When copper (space group Fm-3m, No. 225) is calculated with PET-OMat-S (machine-learned potential), the bulk elastic modulus is 145 GPa. When it is measured, the bulk modulus is 133 GPa (fcc).
We ran MACE-MPA-0 (machine-learned potential) on RhBaSrO4 (space group I4mm, No. 107) and found that its bulk elastic modulus is 99 GPa.
When ordered InSe0.75S0.25 (space group P-6m2, No. 187) is calculated with PET-OMAD-S+D3(BJ) (machine-learned potential), the bulk elastic modulus is 36 GPa.
When K4As3 (space group Cmcm, No. 63) is calculated with PET-OMat-S (machine-learned potential), the bulk elastic modulus is 16 GPa.
We ran rVV10 on Ga2Se2Te (space group R-3m) and found that its bulk elastic modulus is 38 GPa.
When Al5W (space group P6322, No. 182) is calculated with PET-MAD-S 1.6 (machine-learned potential), the bulk elastic modulus is 127 GPa.
When Ga5InP3As3 (space group Pm, No. 6) is calculated with GFN1-xTB (tight binding), the bulk elastic modulus is 65 GPa.
When VTaTi2Si4 (space group Pmm2, No. 25) is calculated with PET-OMat-S (machine-learned potential), the bulk elastic modulus is 130 GPa.
When Cu3Au-type Zn3Ti is calculated with r²SCAN, the bulk elastic modulus is 113 GPa.
When Sn3Ti2O10 (space group P-421m, No. 113) is calculated with rigid-ion Morse (force field), the bulk elastic modulus is 215 GPa.
We ran LDA on ordered Sc0.5Al0.5N (space group R-3m, No. 166) and found that its bulk elastic modulus is 243 GPa.
We ran r²SCAN on ZrNiP2 (space group P4/nmm, No. 129) and found that its bulk elastic modulus is 162 GPa.
When RuAsN (space group Pmn21) is calculated with PBEsol, the bulk elastic modulus is 240 GPa.
We ran r²SCAN on Ti2Pt2SiGe (space group P-4m2) and found that its bulk elastic modulus is 173 GPa.
When Ge2Si (space group P3m1) is calculated with PBE, the bulk elastic modulus is 70 GPa.
When NaInSe (space group P4/mmm, No. 123) is calculated with LDA, the bulk elastic modulus is 24 GPa.
When Nb3WC2N2 (space group Pm, No. 6) is calculated with MACE-MPA-0 (machine-learned potential), the bulk elastic modulus is 337 GPa.
We ran MACE-MPA-0 (machine-learned potential) on GeZrO4 (space group Cmmm) and found that its bulk elastic modulus is 196 GPa. Experimentally, GeZrO4 (I41/a) has a bulk modulus of 238 GPa.
We ran PET-OMat-S (machine-learned potential) on lead ferrotantalate (space group P4/mmm, No. 123) (remark: not the ground state) and found that its bulk elastic modulus is 160 GPa.
We ran PBEsol+D3(BJ) on GaAlBa (space group P-6m2, No. 187) and found that its bulk elastic modulus is 43 GPa.
We ran rVV10 on ordered Ge0.5Si0.5CrS3 (space group R3, No. 146) (remark: not the ground state) and found that its bulk elastic modulus is 43 GPa.
We ran PET-MAD-S 1.6+D3(BJ) (machine-learned potential) on barium titanium oxide (space group Pm-3m, No. 221) (in the unit cell of SrTiO3) and found that its bulk elastic modulus is 229 GPa. In experiments on unstrained BaTiO3 (cubic perovskite, Pm-3m), the bulk modulus is 200 GPa.
We ran PBEsol on In3LiAs2Se2 (space group P-4m2, No. 115) and found that its bulk elastic modulus is 42 GPa.
When ordered Mg0.4Cd0.2Hg0.4Se (space group I-4m2, No. 119) is calculated with LDA, the bulk elastic modulus is 54 GPa.